Computed values

Task: estimate the r²SCAN result for intermetallic Pd6AuAl2 (space group Fmmm).
Answer: bulk modulus 170 GPa

Q: What does r²SCAN give for Ge5 Se3 Sn2 Te4 (space group Cm) (remark: doubtful: the gap is so narrow that the bands may be crossed or inverted)?
A: The calculated smallest direct gap is 0.221 eV.

Task: estimate the PET-OMat-S+D3(BJ) (machine-learned potential) result for Al1 As3 Ga3 Sb1 (space group R3m).
Answer: lowest optical phonon at the zone centre (negative if imaginary) 39.91 cm⁻¹

Task: estimate the PBEsol result for intermetallic ScPtAuAl (space group F-43m).
Answer: energy of formation -0.91 eV per atom